Relaxed structures from a DFT study of these cases:
- a Si dangling bond (backed by three C) with added O near the interface of nitrided SiO2 on the polar faces of 4H-SiC
- a Si dangling bond (backed by three C) near the interface of nitrided SiO2 on the polar faces of 4H-SiC

They can include metastable forms and reference structures, such as a clean host or a free molecule. Learned potentials proposed many of the starting structures, and made any amorphous part.

A periodic cell (C83H2N13O63Si122, net moment 1 μB), relaxed in r2SCAN:
283
Lattice="11.0972 0 0 -0.4268 11.089 0 -0.4669 -0.38 26.8402" pbc="T T T"
C 7.991 0.728 0.56
C 2.033 2.08 0.726
C 3.292 7.302 0.684
C 0.213 7.965 0.674
C 10.138 2.962 0.809
C 6.342 6.533 0.751
N 5.013 1.398 0.936
C 1.225 5.076 0.873
N 8.381 8.807 0.89
N 5.414 9.587 0.872
N 2.459 10.271 0.948
N 10.551 10.992 0.906
N 7.103 3.627 0.983
N 4.202 4.303 0.979
N 9.256 5.841 1.008
Si 9.737 1.157 1.319
Si 5.033 7.871 1.278
Si 2.002 8.569 1.323
Si 10.054 9.308 1.296
Si 7.111 10.029 1.261
Si 1.585 0.345 1.369
Si 6.688 1.924 1.366
Si 3.766 2.609 1.371
Si 0.772 3.353 1.437
Si 8.785 4.155 1.441
Si 5.85 4.796 1.443
Si 2.953 5.534 1.432
Si 8.054 7.094 1.401
Si 4.148 10.778 1.369
Si -0.151 6.268 1.464
C 9.695 1.155 3.224
C 5.003 7.792 3.2
C 2.003 8.515 3.227
C 10.136 9.258 3.213
C 7.14 10.049 3.193
C 1.588 0.398 3.259
C 6.72 1.878 3.256
C 3.723 2.612 3.269
C 0.756 3.354 3.304
C 8.842 4.108 3.309
C 5.866 4.848 3.31
C 2.893 5.583 3.301
C -0.11 6.308 3.319
C 7.988 7.076 3.279
C 4.153 10.753 3.257
Si 6.288 0.161 3.887
Si 3.298 0.889 3.899
Si 0.311 1.625 3.895
Si 8.418 2.374 3.901
Si 5.437 3.11 3.91
Si 2.464 3.848 3.923
Si 10.558 4.582 3.93
Si 7.567 5.349 3.929
Si 4.594 6.082 3.911
Si 1.601 6.806 3.91
Si 9.7 7.558 3.908
Si 6.71 8.317 3.863
Si 3.721 9.025 3.865
Si 0.733 9.757 3.876
Si 8.85 10.507 3.853
C 6.291 0.16 5.79
C 3.304 0.893 5.794
C 0.314 1.628 5.789
C 8.427 2.373 5.796
C 5.445 3.113 5.8
C 2.459 3.853 5.808
C 10.562 4.59 5.812
C 7.572 5.345 5.811
C 4.595 6.081 5.801
C 1.6 6.81 5.803
C 9.702 7.558 5.797
C 6.71 8.302 5.775
C 3.725 9.023 5.776
C 0.742 9.757 5.777
C 8.852 10.502 5.763
Si 1.596 0.391 6.405
Si 9.704 1.133 6.406
Si 6.723 1.882 6.429
Si 3.74 2.618 6.42
Si 0.747 3.356 6.421
Si 8.847 4.106 6.418
Si 5.868 4.842 6.431
Si 2.889 5.583 6.42
Si -0.115 6.326 6.417
Si 7.995 7.07 6.425
Si 5.01 7.804 6.419
Si 2.022 8.533 6.424
Si 10.133 9.279 6.416
Si 7.144 10.02 6.411
Si 4.157 10.749 6.416
C 1.601 0.388 8.289
C 9.707 1.131 8.291
C 6.728 1.888 8.323
C 3.748 2.621 8.301
C 0.747 3.359 8.31
C 8.846 4.113 8.294
C 5.87 4.838 8.323
C 2.893 5.581 8.301
C -0.118 6.331 8.296
C 8.001 7.065 8.322
C 5.011 7.798 8.311
C 2.022 8.533 8.323
C 10.138 9.283 8.312
C 7.146 10.017 8.306
C 4.159 10.749 8.314
Si -0.099 -0.081 8.945
Si 8.005 0.65 8.948
Si 5.02 1.387 8.949
Si 2.048 2.103 8.901
Si 10.101 2.865 8.893
Si 1.178 5.122 8.901
Si 6.29 6.567 8.949
Si 8.431 8.796 8.944
Si 5.44 9.516 8.948
Si 7.159 3.617 8.965
Si 4.163 4.345 8.953
Si 9.288 5.824 8.952
Si 3.307 7.3 8.955
Si 0.31 8.042 8.961
Si 2.45 10.257 8.957
C -0.088 -0.07 10.85
C 8.013 0.654 10.848
C 5.025 1.387 10.844
C 2.064 2.09 10.775
C 10.091 2.87 10.757
C 1.178 5.136 10.768
C 6.295 6.564 10.842
C 8.437 8.803 10.834
C 5.438 9.504 10.848
C 7.181 3.626 10.876
C 4.17 4.343 10.855
C 9.297 5.824 10.862
C 3.3 7.286 10.857
C 0.301 8.035 10.872
C 2.45 10.25 10.864
Si 0.725 3.384 11.15
Si 8.011 7.072 11.436
Si 1.614 0.402 11.517
Si 9.73 1.165 11.467
Si 6.734 1.897 11.469
Si 3.738 2.617 11.473
Si 8.909 4.11 11.537
Si 5.884 4.841 11.489
Si 2.871 5.555 11.487
Si -0.103 6.295 11.533
Si 5.002 7.77 11.488
Si 2.011 8.515 11.486
Si 10.142 9.304 11.48
Si 7.143 10.018 11.464
Si 4.167 10.746 11.467
C 0.913 3.186 12.849
C 6.736 1.907 13.339
C 8.012 7.088 13.285
C 9.749 1.19 13.369
C 3.75 2.61 13.377
C 5.911 4.844 13.392
C 2.853 5.508 13.408
C 4.981 7.739 13.408
C 2.007 8.498 13.362
C 10.14 9.335 13.377
C 7.13 10.021 13.358
C 4.17 10.729 13.354
C 1.629 0.389 13.502
C 8.96 4.116 13.539
C -0.094 6.28 13.489
Si 0.403 1.8 13.9
Si 2.291 3.733 13.883
Si 6.692 8.282 13.936
Si 3.71 9.005 13.936
Si 6.283 0.18 13.958
Si 3.362 0.89 14.009
Si 8.449 2.389 14.001
Si 5.463 3.138 14.011
Si 7.632 5.382 13.969
Si 9.689 7.618 13.964
Si 8.829 10.563 13.971
Si 4.565 5.972 14.06
Si 1.619 6.755 14.062
Si 0.745 9.724 14.08
Si 10.636 4.646 14.505
C 0.849 3.229 15.133
O 3.643 0.973 15.634
O 8.411 2.188 15.637
O 7.716 5.686 15.581
N 9.38 7.928 15.643
O 6.718 8.128 15.574
O 3.506 8.975 15.559
O 8.57 10.751 15.606
N 6.308 0.418 15.699
O 4.526 5.659 15.694
N 5.39 3.106 15.774
N 1.726 6.782 15.825
N 0.743 9.357 15.819
O 10.6 5.258 16.094
Si 7.924 0.741 16.227
H 0.847 3.208 16.225
Si 7.927 7.204 16.169
Si 5.06 1.463 16.302
Si 2.171 8.406 16.288
Si 4.975 4.489 16.749
Si -0.621 8.714 16.702
Si 0.579 6.121 16.979
O -0.088 7.47 17.593
O 7.881 0.799 17.808
O 3.861 3.894 17.82
O 6.036 5.189 17.766
O 7.866 7.13 17.76
O 2.596 8.375 17.824
O 4.867 1.492 17.914
O 9.901 9.639 17.888
O 1.029 5.525 18.474
Si 6.679 6.414 18.6
Si 3.915 2.544 18.733
O 2.417 1.954 18.895
O 5.592 7.578 18.892
O 0.065 0.73 18.978
O 1.815 10.39 19.206
Si 7.531 0.267 19.284
Si 2.311 8.855 19.323
O 5.866 10.301 19.315
Si 9.938 10.424 19.288
Si 1.591 0.749 19.547
Si 5.306 8.856 19.845
O 8.425 10.581 19.753
O 7.387 5.845 19.919
Si 0.594 6.292 19.894
O 10.065 6.135 20.036
O 1.268 7.788 19.963
O 3.715 8.908 20.118
O 7.384 1.612 20.163
O 4.515 2.712 20.217
O -0.443 9.819 20.649
Si 8.745 5.469 20.708
O 8.838 3.838 20.782
O 1.454 0.838 21.174
O 6.039 8.523 21.234
Si 7.856 2.659 21.312
O 1.141 5.649 21.307
Si 5.065 2.556 21.725
O 6.476 3.347 21.835
Si 0.192 10.701 21.873
O 5.407 1.029 22.183
O 8.557 6.05 22.198
O 7.607 10.408 22.192
O 8.59 1.846 22.511
Si 6.586 9.22 22.565
O 3.949 3.079 22.749
O 10.519 0.131 22.807
O 1.233 9.921 22.839
Si 1.267 5.784 22.915
Si 8.949 0.349 23.024
O 2.326 6.913 23.401
O 7.355 8.117 23.408
O 5.373 9.84 23.427
O 1.812 4.375 23.473
Si 7.728 6.561 23.468
Si 5.275 0.259 23.605
O 6.388 5.671 23.662
O -0.106 6.134 23.693
O 3.712 0.215 23.931
Si 3.149 3.666 24.01
Si 2.021 10.351 24.195
O 8.589 0.039 24.59
O 4.57 7.306 24.647
O 4.17 4.68 24.75
O 6.117 0.963 24.819
Si 5.278 5.853 24.811
O 8.636 6.503 24.786
Si 2.97 7.499 24.759
O 2.541 9.029 24.938
O 2.61 2.557 25.058
Si 10.139 6.06 25.07
O 1.498 0.129 25.166
O -0.067 2.149 25.218
O 8.272 2.407 25.363
Si 7.588 0.914 25.534
O 10.023 4.482 25.464
Si 1.413 1.66 25.692
Si 9.742 2.932 25.831
O 2.537 6.683 26.108
O -0.29 7.164 26.099
O 6.103 5.869 26.198
H 0.805 4.699 26.623

A periodic cell (C83H2N13O63Si122, charge +1), relaxed in HSE06:
283
Lattice="11.0972 0 0 -0.4268 11.089 0 -0.4669 -0.38 26.8402" pbc="T T T"
C 7.994 0.701 0.565
C 2.037 2.06 0.732
C 3.295 7.291 0.702
C 0.213 7.944 0.694
C 10.136 2.939 0.821
C 6.34 6.517 0.768
C 1.222 5.058 0.884
N 8.382 8.787 0.912
N 5.414 9.565 0.894
N 10.553 10.969 0.921
N 5.015 1.377 0.951
N 7.104 3.608 0.998
N 4.203 4.283 0.997
N 9.257 5.823 1.032
N 2.46 10.249 0.964
Si 9.739 1.133 1.326
Si 5.033 7.854 1.305
Si 2.001 8.549 1.346
Si 10.055 9.287 1.313
Si 7.112 10.007 1.275
Si 1.587 0.323 1.378
Si 6.69 1.902 1.373
Si 3.768 2.588 1.382
Si 0.773 3.331 1.443
Si 2.955 5.516 1.441
Si 8.054 7.076 1.418
Si 4.149 10.758 1.384
Si 8.784 4.136 1.453
Si 5.851 4.777 1.457
Si -0.152 6.249 1.484
C 9.696 1.132 3.23
C 5.003 7.774 3.218
C 2.004 8.496 3.243
C 10.138 9.237 3.225
C 7.141 10.029 3.203
C 1.591 0.377 3.267
C 6.722 1.856 3.261
C 3.724 2.591 3.278
C 0.758 3.333 3.309
C 8.843 4.087 3.318
C 5.867 4.828 3.321
C 2.894 5.565 3.31
C -0.108 6.287 3.335
C 7.988 7.056 3.293
C 4.154 10.732 3.27
Si 6.288 0.139 3.89
Si 3.3 0.869 3.904
Si 0.313 1.604 3.895
Si 8.419 2.351 3.9
Si 5.439 3.089 3.91
Si 2.467 3.83 3.924
Si 10.56 4.56 3.932
Si 7.568 5.328 3.932
Si 4.595 6.063 3.917
Si 1.604 6.787 3.917
Si 9.7 7.537 3.913
Si 6.71 8.298 3.87
Si 3.721 9.005 3.876
Si 0.735 9.737 3.883
Si 8.851 10.485 3.855
C 6.291 0.137 5.791
C 3.307 0.873 5.799
C 0.317 1.606 5.788
C 8.427 2.348 5.792
C 5.448 3.092 5.799
C 2.465 3.836 5.809
C 10.565 4.567 5.811
C 7.572 5.323 5.812
C 4.596 6.064 5.805
C 1.605 6.791 5.808
C 9.703 7.535 5.801
C 6.71 8.282 5.78
C 3.726 9.004 5.785
C 0.745 9.734 5.783
C 8.852 10.478 5.762
Si 1.599 0.369 6.399
Si 9.706 1.108 6.392
Si 6.722 1.859 6.417
Si 3.744 2.599 6.413
Si 0.754 3.335 6.409
Si 8.849 4.081 6.402
Si 5.867 4.823 6.422
Si 2.894 5.566 6.42
Si -0.11 6.303 6.406
Si 7.993 7.048 6.415
Si 5.01 7.785 6.419
Si 2.027 8.511 6.426
Si 10.135 9.257 6.408
Si 7.144 9.999 6.405
Si 4.158 10.728 6.416
C 1.605 0.364 8.282
C 9.71 1.104 8.274
C 6.724 1.862 8.31
C 3.753 2.603 8.295
C 0.758 3.339 8.296
C 8.846 4.085 8.276
C 5.865 4.82 8.315
C 2.901 5.568 8.306
C -0.11 6.309 8.286
C 7.998 7.042 8.313
C 5.013 7.78 8.316
C 2.031 8.509 8.333
C 10.14 9.259 8.306
C 7.144 9.996 8.303
C 4.16 10.726 8.319
Si -0.096 -0.104 8.923
Si 8.007 0.63 8.926
Si 5.017 1.366 8.938
Si 2.055 2.078 8.883
Si 10.115 2.838 8.856
Si 7.15 3.592 8.929
Si 4.161 4.325 8.946
Si 1.187 5.099 8.886
Si 9.292 5.799 8.911
Si 6.285 6.546 8.937
Si 0.315 8.021 8.943
Si 8.431 8.773 8.921
Si 5.441 9.494 8.947
Si 3.318 7.283 8.97
Si 2.451 10.236 8.954
C 2.066 2.068 10.747
C 10.112 2.839 10.707
C -0.087 -0.096 10.832
C 8.013 0.637 10.827
C 5.013 1.365 10.837
C 7.159 3.598 10.828
C 1.195 5.116 10.755
C 9.302 5.792 10.811
C 6.289 6.542 10.84
C 8.432 8.776 10.815
C 4.162 4.326 10.856
C 3.324 7.279 10.902
C 0.306 8.019 10.858
C 5.441 9.486 10.86
C 2.447 10.231 10.87
Si 0.757 3.339 11.137
Si 9.734 1.15 11.417
Si 6.721 1.873 11.434
Si 8.891 4.06 11.421
Si 8.015 7.031 11.37
Si 10.133 9.281 11.436
Si 7.148 10.005 11.439
Si 1.612 0.398 11.491
Si 3.724 2.598 11.459
Si 5.876 4.815 11.466
Si 2.874 5.544 11.498
Si -0.098 6.278 11.464
Si 5.04 7.765 11.532
Si 2.013 8.501 11.49
Si 4.162 10.727 11.464
C 0.762 3.343 12.863
C 8.035 7.011 13.221
C 9.76 1.187 13.315
C 6.708 1.882 13.306
C 8.929 4.046 13.348
C 7.152 10.02 13.338
C 3.704 2.61 13.371
C 5.909 4.821 13.378
C 2.856 5.516 13.441
C 1.995 8.491 13.382
C 10.111 9.303 13.351
C 4.163 10.711 13.358
C 1.607 0.417 13.486
C -0.106 6.254 13.456
C 5.073 7.749 13.56
Si 9.681 7.557 13.833
Si 6.281 0.162 13.941
Si 0.387 1.85 13.881
Si 8.43 2.356 13.915
Si 2.237 3.741 13.885
Si -0.351 4.376 13.9
Si 7.658 5.295 13.875
Si 8.841 10.588 13.917
Si 3.355 0.887 14.004
Si 5.437 3.116 13.991
Si 6.894 8.269 13.955
Si 3.711 9.003 13.979
Si 0.706 9.749 14.025
Si 4.588 5.958 14.089
Si 1.594 6.743 14.076
C 0.758 3.3 15.179
O 7.848 5.41 15.507
O 7.679 8.273 15.537
O 3.669 0.958 15.624
O 8.417 2.189 15.555
N 9.083 7.853 15.616
O 3.392 9.017 15.589
O 8.649 10.774 15.568
N 6.341 0.398 15.684
O 4.558 5.647 15.717
N 5.399 3.087 15.753
N 0.582 9.408 15.762
N 1.6 6.828 15.851
Si 7.963 0.754 16.187
Si 5.084 1.45 16.293
H 0.745 3.264 16.267
Si 2.023 8.479 16.27
Si 8.867 6.23 16.426
O 10.316 5.492 16.489
Si 5.012 4.461 16.749
Si 10.302 8.895 16.677
Si 0.529 6.295 17.11
O -0.225 7.667 17.556
O 7.936 0.85 17.764
O 3.906 3.895 17.828
O 6.1 5.139 17.752
O 8.225 6.638 17.8
O 2.355 8.503 17.814
O 4.912 1.498 17.905
O 9.666 9.744 17.868
O 1.026 5.722 18.552
Si 6.841 6.308 18.574
O 5.978 7.668 18.685
O 0.276 0.648 18.815
Si 3.989 2.557 18.755
O 2.5 1.974 18.947
Si 7.586 0.389 19.267
O 6.014 10.324 19.29
Si 9.972 10.521 19.263
Si 2.394 8.873 19.369
O 2.066 10.445 19.476
Si 1.696 0.76 19.598
Si 5.505 8.829 19.719
O 8.972 -0.184 19.829
O 3.907 8.72 19.883
O 7.38 5.808 19.997
Si 0.606 6.384 20.027
O 7.341 1.739 20.108
O 10.077 6.206 20.127
O 1.338 7.85 20.066
O 4.593 2.762 20.224
O -0.409 9.851 20.581
O 8.888 3.86 20.835
Si 8.762 5.487 20.783
O 6.132 8.47 21.149
O 1.349 0.924 21.18
Si 7.871 2.688 21.325
O 1.15 5.673 21.377
Si 5.101 2.598 21.749
O 6.513 3.381 21.886
Si 0.18 10.718 21.853
O 5.43 1.067 22.183
O 7.595 10.376 22.162
O 8.566 6.064 22.262
O 8.592 1.804 22.472
Si 6.574 9.188 22.512
O 3.962 3.11 22.75
O 10.495 0.063 22.798
O 1.253 9.957 22.793
Si 8.931 0.311 23.004
Si 1.269 5.777 22.99
O 5.318 9.817 23.296
O 2.32 6.911 23.447
O 7.306 8.113 23.417
O 1.818 4.362 23.504
Si 7.717 6.572 23.519
Si 5.278 0.242 23.57
O 6.395 5.663 23.706
O -0.11 6.113 23.749
O 3.718 0.223 23.896
Si 3.162 3.66 24.028
Si 2.025 10.367 24.167
O 8.582 0.002 24.567
O 4.572 7.305 24.657
O 6.127 0.882 24.809
O 4.168 4.679 24.773
Si 5.271 5.852 24.839
O 8.634 6.546 24.828
Si 2.979 7.518 24.784
O 2.544 9.049 24.911
O 1.502 0.136 25.141
O 2.627 2.544 25.067
Si 10.12 6.05 25.115
O -0.054 2.165 25.233
O 8.279 2.357 25.366
Si 7.594 0.866 25.532
O 9.973 4.471 25.486
Si 1.421 1.656 25.696
Si 9.735 2.912 25.844
O 2.55 6.719 26.137
O -0.29 7.136 26.143
O 6.082 5.873 26.227
H 0.793 4.684 26.635

A periodic cell (C83H2N13O63Si122, net moment 1 μB), relaxed in HSE06:
283
Lattice="11.0972 0 0 -0.4268 11.089 0 -0.4669 -0.38 26.8402" pbc="T T T"
C 7.992 0.7 0.563
C 2.035 2.06 0.732
C 3.291 7.29 0.706
C 0.207 7.943 0.695
C 10.133 2.938 0.821
C 6.339 6.516 0.767
C 1.218 5.058 0.886
N 8.377 8.785 0.913
N 5.409 9.565 0.894
N 10.548 10.968 0.922
N 5.011 1.376 0.951
N 7.099 3.607 0.997
N 4.198 4.283 0.998
N 9.251 5.822 1.032
N 2.454 10.248 0.966
Si 9.734 1.132 1.329
Si 5.029 7.853 1.306
Si 1.995 8.548 1.349
Si 10.05 9.286 1.316
Si 7.107 10.006 1.277
Si 1.582 0.323 1.379
Si 6.686 1.901 1.372
Si 3.764 2.588 1.386
Si 0.77 3.33 1.445
Si 2.949 5.516 1.445
Si 8.049 7.075 1.423
Si 4.143 10.757 1.387
Si 8.779 4.134 1.454
Si 5.846 4.777 1.457
Si -0.158 6.248 1.486
C 9.687 1.132 3.23
C 4.996 7.772 3.217
C 1.995 8.495 3.244
C 10.13 9.237 3.226
C 7.132 10.028 3.203
C 1.582 0.378 3.267
C 6.714 1.855 3.26
C 3.717 2.59 3.278
C 0.75 3.332 3.31
C 8.835 4.086 3.318
C 5.859 4.828 3.32
C 2.886 5.564 3.311
C -0.117 6.287 3.335
C 7.981 7.056 3.295
C 4.145 10.732 3.27
Si 6.28 0.139 3.893
Si 3.29 0.868 3.906
Si 0.304 1.603 3.898
Si 8.411 2.351 3.904
Si 5.431 3.088 3.912
Si 2.458 3.829 3.927
Si 10.551 4.559 3.936
Si 7.56 5.328 3.936
Si 4.587 6.062 3.92
Si 1.594 6.786 3.921
Si 9.692 7.537 3.918
Si 6.702 8.297 3.874
Si 3.712 9.004 3.878
Si 0.725 9.737 3.886
Si 8.842 10.485 3.859
C 6.279 0.137 5.792
C 3.294 0.872 5.798
C 0.304 1.606 5.788
C 8.416 2.349 5.794
C 5.436 3.092 5.799
C 2.452 3.834 5.808
C 10.553 4.567 5.812
C 7.561 5.324 5.813
C 4.584 6.063 5.804
C 1.591 6.79 5.809
C 9.691 7.536 5.802
C 6.698 8.282 5.78
C 3.714 9.003 5.783
C 0.731 9.735 5.782
C 8.84 10.478 5.763
Si 1.585 0.369 6.404
Si 9.693 1.108 6.399
Si 6.71 1.859 6.422
Si 3.732 2.599 6.418
Si 0.74 3.334 6.414
Si 8.836 4.083 6.411
Si 5.855 4.823 6.428
Si 2.88 5.563 6.422
Si -0.125 6.303 6.415
Si 7.982 7.049 6.423
Si 4.998 7.784 6.424
Si 2.011 8.512 6.429
Si 10.121 9.257 6.416
Si 7.132 9.998 6.411
Si 4.144 10.728 6.419
C 1.588 0.364 8.283
C 9.694 1.103 8.276
C 6.709 1.862 8.31
C 3.737 2.604 8.294
C 0.741 3.337 8.294
C 8.83 4.088 8.282
C 5.851 4.821 8.315
C 2.883 5.563 8.3
C -0.129 6.309 8.29
C 7.984 7.045 8.315
C 4.996 7.778 8.314
C 2.01 8.511 8.326
C 10.123 9.26 8.308
C 7.13 9.995 8.304
C 4.143 10.727 8.315
Si -0.113 -0.105 8.935
Si 7.99 0.63 8.934
Si 5.001 1.366 8.941
Si 2.039 2.078 8.888
Si 10.096 2.837 8.865
Si 7.134 3.593 8.938
Si 1.168 5.097 8.891
Si 9.273 5.804 8.931
Si 6.275 6.546 8.945
Si 8.416 8.773 8.938
Si 5.424 9.496 8.947
Si 4.148 4.327 8.952
Si 3.293 7.28 8.96
Si 0.295 8.021 8.953
Si 2.433 10.236 8.957
C 2.049 2.068 10.748
C 10.089 2.836 10.712
C -0.105 -0.096 10.838
C 7.992 0.635 10.829
C 4.995 1.367 10.834
C 7.141 3.599 10.83
C 1.169 5.11 10.751
C 9.277 5.799 10.83
C 6.278 6.545 10.84
C 8.418 8.78 10.829
C 5.418 9.486 10.847
C 4.15 4.33 10.858
C 3.285 7.272 10.869
C 0.282 8.018 10.859
C 2.426 10.23 10.866
Si 0.736 3.336 11.141
Si 9.713 1.145 11.434
Si 6.702 1.874 11.44
Si 8.87 4.063 11.435
Si 7.997 7.046 11.425
Si 7.125 10.002 11.448
Si 1.593 0.396 11.503
Si 3.707 2.601 11.463
Si 5.867 4.822 11.481
Si 2.847 5.541 11.493
Si -0.118 6.277 11.489
Si 4.993 7.755 11.489
Si 1.987 8.497 11.488
Si 10.121 9.282 11.472
Si 4.142 10.728 11.462
C 0.736 3.331 12.864
C 9.73 1.173 13.329
C 6.686 1.884 13.307
C 8.906 4.049 13.349
C 8.005 7.056 13.287
C 7.114 10.007 13.334
C 3.689 2.615 13.369
C 5.907 4.833 13.395
C 2.824 5.504 13.427
C -0.128 6.253 13.442
C 4.963 7.722 13.428
C 1.967 8.486 13.37
C 10.112 9.314 13.379
C 4.138 10.714 13.35
C 1.593 0.419 13.488
Si 6.256 0.16 13.945
Si 0.36 1.843 13.887
Si 8.409 2.357 13.922
Si 2.211 3.737 13.882
Si -0.373 4.382 13.895
Si 7.667 5.329 13.921
Si 6.715 8.262 13.933
Si 3.679 8.992 13.935
Si 8.806 10.558 13.939
Si 3.336 0.892 14.003
Si 5.423 3.127 13.992
Si 9.677 7.586 13.951
Si 4.551 5.955 14.065
Si 1.567 6.735 14.083
Si 0.715 9.746 14.063
C 0.734 3.299 15.177
O 7.977 5.43 15.527
O 3.641 0.973 15.624
O 8.393 2.188 15.559
O 6.581 8.154 15.568
O 3.464 8.959 15.552
O 8.553 10.744 15.57
N 6.301 0.421 15.682
O 4.523 5.656 15.697
N 9.473 7.789 15.663
N 5.375 3.105 15.751
N 0.717 9.43 15.806
N 1.628 6.805 15.859
Si 7.921 0.754 16.186
Si 5.057 1.468 16.288
H 0.718 3.271 16.265
Si 2.113 8.448 16.286
Si 8.98 6.319 16.425
Si 5.012 4.492 16.737
O 10.365 5.457 16.672
Si -0.637 8.784 16.692
Si 0.605 6.267 17.171
O 6.125 5.176 17.704
O 0.014 7.689 17.708
O 7.912 0.865 17.765
O 3.929 3.926 17.845
O 8.246 6.74 17.768
O 2.561 8.449 17.814
O 9.773 9.704 17.828
O 4.902 1.514 17.903
Si 6.882 6.344 18.52
O 1.146 5.667 18.601
O 5.971 7.665 18.711
O 0.28 0.66 18.829
Si 3.998 2.58 18.755
O 2.514 1.987 18.96
Si 10.012 10.48 19.22
Si 7.618 0.376 19.265
O 6.028 10.333 19.317
Si 2.459 8.86 19.354
O 2.069 10.427 19.395
Si 1.718 0.746 19.574
Si 5.533 8.834 19.738
O 8.998 -0.249 19.779
O 7.435 5.797 19.932
Si 0.675 6.38 20.023
O 3.941 8.769 19.971
O 7.408 1.72 20.132
O 10.139 6.205 20.125
O 1.42 7.841 20.081
O 4.616 2.775 20.226
O -0.38 9.832 20.566
Si 8.801 5.503 20.747
O 8.924 3.875 20.851
O 1.409 0.885 21.171
O 6.199 8.465 21.154
Si 7.914 2.697 21.33
O 1.189 5.672 21.393
Si 5.128 2.604 21.744
Si 0.206 10.696 21.832
O 6.545 3.377 21.887
O 5.445 1.071 22.179
O 8.568 6.101 22.221
O 7.617 10.408 22.164
O 8.636 1.829 22.494
Si 6.613 9.203 22.509
O 10.526 0.064 22.781
O 3.994 3.115 22.759
O 1.262 9.935 22.8
Si 8.968 0.328 23.005
Si 1.293 5.778 22.997
O 5.341 9.817 23.284
O 7.346 8.143 23.434
O 1.842 4.366 23.523
Si 7.735 6.593 23.491
O 2.338 6.915 23.461
Si 5.293 0.238 23.557
O 6.401 5.697 23.689
O -0.09 6.108 23.754
O 3.733 0.214 23.889
Si 3.189 3.662 24.034
Si 2.037 10.364 24.163
O 8.616 0.015 24.571
O 4.583 7.316 24.686
O 6.144 0.874 24.801
O 4.195 4.684 24.779
Si 5.291 5.865 24.838
O 8.645 6.53 24.806
Si 2.988 7.524 24.797
O 2.555 9.055 24.927
O 1.517 0.142 25.135
O 2.646 2.546 25.072
Si 10.129 6.046 25.11
O -0.045 2.168 25.234
O 8.282 2.362 25.37
Si 7.607 0.865 25.526
O 9.982 4.47 25.492
Si 1.433 1.66 25.694
Si 9.741 2.911 25.845
O 2.545 6.719 26.143
O -0.296 7.138 26.143
O 6.103 5.875 26.227
H 0.79 4.683 26.637
